Computed values

r2SCAN predicts that Re<sub>Hf</sub> in HfZrO<sub>4</sub> (space group Cmmm, no. 65) (remark: the spin is unsure) has a number of unpaired electrons in the +3 charge state of 0.0, a number of unpaired electrons in the +2 charge state of 1, a number of unpaired electrons in the +1 charge state of 2, a number of unpaired electrons in the 0 charge state of 3, a number of unpaired electrons in the -1 charge state of 2 and a number of unpaired electrons in the -2 charge state of 1. HSE06 predicts that oxygen interstitial close to the amorphous HfO<sub>2</sub>/amorphous InGaZn<sub>4</sub>O<sub>7</sub> interface (1.0 Å deep in the amorphous InGaZn<sub>4</sub>O<sub>7</sub> measured from interface #2, number of bonds: 2 to O for charge +2 e, 2 to Hf and 1 to Zn for charge -2 e) (remark: one site in one model; this method missed its lab check) has a 17O isotropic hyperfine interaction at the main spin-bearing atom, charge state +1 of -58.6 MHz. HSE06 predicts that the Ge<sub>Al</sub>–F<sub>O</sub> complex in alpha-Al<sub>2</sub>O<sub>3</sub> (space group R-3c, no. 167) (charge -1, spin 1/2, about C1 symmetry, nucleus: O with 3 Al at 1.77 to 1.87 Å, 2.72 Å from the atom with the most spin) (remark: this charge is never the stable one) has a ¹⁷O isotropic hyperfine coupling constant of -40.8 MHz, an electron–nuclear dipolar coupling constant T for ¹⁷O (A∥ = A<sub>iso</sub> + 2T) of -5.10 MHz, an oxygen-17 quadrupole coupling constant (QCC) of 3.46 MHz, an asymmetry of the EFG tensor of 0.62, a spin density integrated over the atom's Voronoi cell of 0.046 electrons and a s contribution to the site's PAW-sphere spin magnetisation of 0.004 electrons. HSE06 + transition-state theory with a kT/h prefactor gives a Si dangling bond (backed by two Si and one Ge, a model of the Pb1 centre) near the interface of Si<sub>0.5</sub>Ge<sub>0.5</sub>(001)/SiO<sub>2</sub> interface with Si<sub>0.5</sub>Ge<sub>0.5</sub> pseudomorphically strained to Si (1.0 Å into the Si0.5Ge0.5 from interface 1, total charge 0, reaction: Si• + HCl → Si-Cl + H) (remark: one path at one site in one model; a route with other bond changes is lower; not checked against measurements) a base-10 logarithm of the zero-point-corrected forward rate in s⁻¹ at 125 °C of -6.1, a base-10 logarithm of the zero-point-corrected forward rate in s⁻¹ at 400 °C of 1.9, a zero-point-corrected log10 of the reverse reaction rate in s⁻¹ at 125 °C of 7.8 and a zero-point-corrected log10 of the reverse reaction rate in s⁻¹ at 400 °C of 10.1. PBEsol ΔSCF on r2SCAN+rVV10 geometries gives a Si atom (bonded to N and 3 C) of intact adsorbed SiMe3(NMe2) on monoclinic HfO<sub>2</sub>(001) after fluorination, with 7.6 F atoms/nm² in bridge sites (coverage 0.95 × 10¹⁴ cm⁻²) (remark: its lab check passed, but had no case like this; one of several forms of this termination; the surface is metastable, as it has a lower form) a Si 2p3/2 core ionization energy (relative to the vacuum level of the surface with no adsorbate, calibrated using one experimental peak) of 106.29 eV. BEEF-vdW on rev-vdW-DF2 geometries gives an ordered monolayer of the phosphonic acid C11H25O4P (R-PO(OH)2 → RPO3H* + ½ H2, R = 11-hydroxyundecyl) on pristine (111) facet of Rh (surface density 3.22 molecules per nm², 1 in each cell) (remark: this kind of calculation missed its lab check; such changes were mostly too negative) an overlayer-induced change in work function ΔW of -0.79 eV. harmonic transition-state theory on rev-vdW-DF2 gives *SiCl<sub>2</sub>F<sub>2</sub> → *SiClF<sub>2</sub> + *Cl on the Co/Si-terminated CoSi<sub>2</sub>(110) facet (remark: this method missed its lab check on barriers) a 200 °C forward rate constant, log10(k/s⁻¹) of 6.1, a 300 °C forward rate constant, log10(k/s⁻¹) of 7.1, a 400 °C forward rate constant, log10(k/s⁻¹) of 7.8, a log10(k<sub>rev</sub>/s⁻¹) at 300 °C, per site at unit coverages of 0.1 and a log10 of the reaction probability per incident gas molecule at 300 °C of -6.3. r2SCAN gives an H atom (neighbours Ga at 1.57 Å (which has 3 O); nearest O at 2.49 and 2.64 Å) at an O vacancy with one H 6.0 Å away (charge 0; as H on metal; the missing O was bonded to 1 In and 2 Ga; the metals nearest to the vacant site are In at 2.0 Å, Zn at 2.2 Å, Ga at 2.5 Å, Ga at 3.0 Å and In at 3.1 Å) in amorphous phase of In-Ga-Zn-O with 2:3:1 cation stoichiometry (remark: a learned potential made the glass; this form is never the stable one in HSE06) an atomic s spin population ρ<sub>s</sub> in the PAW sphere of 0.001 electrons. LAK ΔSCF on r2SCAN geometries gives an O atom (neighbours Ga at 1.79 Å (which has 4 O), Ga at 1.84 Å (4 O), Ga at 1.95 Å (6 O); 3.03 Å from the defect) at an O vacancy holding one H (charge +1; as H on metal; the missing O was bonded to 4 Ga; nearest metals Ga at 1.9 Å, Ga at 2.1 Å, Ga at 2.5 Å, Ga at 2.7 Å and Ga at 3.0 Å) in amorphous In-Ga oxide (In:Ga = 1:5) (remark: not checked against measurements; a learned potential made the glass; the structure isn't a minimum in HSE06; includes a lasting rearrangement of the glass; without the cell's charged background, about 0.2 eV higher per unit of positive charge) a ΔBE(O 1s) relative to the O mean in the defect-free film of -0.05 eV. ωB97M-V//ωB97X-D3(BJ) predicts that the gas-phase ligand exchange Rh(acac)(cod) + Al(CH3)2Cl → Rh(cod)Cl + Al(acac)(CH3)2 (acac: acetylacetonate, cod: 1,5-cyclooctadiene) (remark: not checked against measurements) has an enthalpy change at 298 K from the separated reactants to the singlet activated complex of step 2 of 2 of -80.6 kJ/mol. HSE06 gives the Mo<sub>In</sub>–Mg<sub>In</sub> complex in bixbyite In<sub>2</sub>O<sub>3</sub> (charge +1, spin 1/2, on the In site with 6 O at a mean 2.18 Å and the In site with 6 O at a mean 2.19 Å, about C1 symmetry, nucleus: In with 6 O at 2.12 to 2.29 Å, 3.34 Å from the atom with the most spin) a spin density integrated over the atom's Voronoi cell of 0.011 electrons, a s contribution to the site's PAW-sphere spin magnetisation of 0.009 electrons, a local p-channel spin population (PAW-sphere projection) of 0.005 electrons and a d contribution to the site's PAW-sphere spin magnetisation of 0.001 electrons. HSE06 (partly with r2SCAN force constants) + T-matrix and Boltzmann transport gives Ir<sub>Al</sub> in 2H-AlN (1 × 10^20 defects per cm^3, each with charge -1 and 3 unpaired electrons, no scattering by free carriers, mean over crystal directions) (remark: the same calculation in r2SCAN missed its lab check on dopants that give free carriers; leaves out scattering by the defect's spin or reorientation) a phonon thermal conductivity at room temperature with the defect's mass mismatch but unchanged force constants of 120 W/(m·K).